Calculated properties

Calculations on CuIr (P4/mmm) with GGA-PBE yield a cell volume per atom of 13 Å³ per atom.